Simulation summary

formula	space group	case	functional	result
Ge1 Ir1 Mn1 Ti1	F-43m	-	PBEsol	formation energy -0.57 eV per atom
SrMnF6	R-3m	(11-20) surface, 3.6 Å film	PBEsol+U	net magnetic moment 0.38 μB per atom
Pd11SiIn4	Cm	close pair	HSE06	density of states within about 0.4 eV of the Fermi level 0.267 states/eV per atom
1T-NbS2	-	As on the S site, 1 out of 18	r2SCAN+D3(BJ)-ATM	density of states within about 0.4 eV of the Fermi level 0.517 states/eV per atom